First-principles data

1. Al2Ta (space group Cmcm): r2SCAN energy of formation -0.3 eV per atom